Calculated properties

With transition-state theory on r²SCAN+rVV10 (no better than guessing on published processes), we obtain for the initial uptake of bis(ethylbenzene)molybdenum after the inhibitor acetylacetone (enol) (100 Pa; a layer with a one-molecule gap in each cell wherever it stays) on bare W(110) versus amorphous Si3N4 with surface densities of 4.3 nm⁻² NH2 and 4.3 nm⁻² NH (precursor at 10 Pa) (remark: this method missed its lab check on sticking probabilities; first steps on ideal surfaces, not a film's selectivity; one patch of a glass that a learned potential made; the slab has a lower form; this approach missed its lab check on selectivity; uptake on Si3N4 is rough) a log10 of the uptake selectivity for W(110) over Si3N4 (ratio of rates) at 150 °C of 18.2, a log10 of the uptake selectivity for W(110) over Si3N4 (ratio of rates) at 250 °C of 16.1 and a log10 of the uptake selectivity for W(110) over Si3N4 (ratio of rates) at 350 °C of 14.6.